Within DFT (r2SCAN), the (103) surface of Fe2Mn4V5 in P4/mmm is found to have a surface energy per unit area of 2.50 J/m2.
Within DFT (r2SCAN), the (0001) surface of AlAg2Hf4N2 in P6_3/mmc (remark: on (0001), next to Ag) is found to have a DFT-r2SCAN reaction barrier for H2O dissociation starting from the free molecule and clean surface of 1.01 eV, a r2SCAN E_act for H2O_ads dissociation of 1.33 eV and a H2O dissociation TS energy (r2SCAN) of 1.01 eV.
Within DFT (r2SCAN), ScMgAu2 in Fm-3m is found to have an E_form of -0.78 eV/atom.
Er2NiRuSn2SiTe in P4/nmm was studied in DFT (r2SCAN), where its crystallographic density D_x equals 8.72 g/cc and its density of states at the Fermi level equals 0.37 per eV per atom.
HfSi2N4 in P-3m1 was studied in hybrid DFT (HSE06), where its calculated electronic band gap equals 2.11 eV.
Within hybrid DFT (HSE06), HfBaP2 in R-3m is found to have a mean atomic volume of 24.5 Å³/atom.
Within DFT (r2SCAN), NdGeTaO6 in P312 is found to have a crystallographic density D_x of 7.06 g/cc.
Within DFT (r2SCAN), the (100) surface of Ir2LaGe2 in P4/nmm is found to have a vacuum work function of 4.02 eV.